DFT results

r2SCAN+U+rVV10 run on monoclinic CaMnInBr5 in C2/c finished: 3d orbital population per Mn atom (occupied states) = 5.2, manganese 3d band centre (filled states only, valence band top at zero) = -3.52 eV, 5s orbital population per In atom (occupied states) = 2.0, indium 5s band centre (filled states only, valence band top at zero) = -2.05 eV, 5p orbital population per In atom (occupied states) = 0.8, 4p orbital population per Br atom (occupied states) = 5.6
r2SCAN+U run on tetragonal KPbPuCl6 in P4_2nm finished: 3p orbital population per K atom (occupied states) = 6.0, potassium 3p band centre (filled states only, valence band top at zero) = -12.40 eV, 6s orbital population per Pb atom (occupied states) = 2.0, lead 6s band centre (filled states only, valence band top at zero) = -6.76 eV, 6p orbital population per Pb atom (occupied states) = 1.1, 6d orbital population per Pu atom (occupied states) = 1.7
r²SCAN run on orthorhombic Ni2Rh3Pt3 in Pmmm finished: 3d orbital population per Ni atom (occupied states) = 8.7, DOS-weighted average of E − EF over occupied Ni 3d states = -2.20 eV, 4d orbital population per Rh atom (occupied states) = 8.2, DOS-weighted average of E − EF over occupied Rh 4d states = -2.89 eV, 5d orbital population per Pt atom (occupied states) = 8.9, DOS-weighted average of E − EF over occupied Pt 5d states = -3.86 eV
r²SCAN run on hexagonal SrAgP in P6_3/mmc finished: 4d orbital population per Ag atom (occupied states) = 9.8, silver 4d band centre (filled states only, valence band top at zero) = -5.57 eV, 3p orbital population per P atom (occupied states) = 4.7, phosphorus 3p band centre (filled states only, valence band top at zero) = -2.87 eV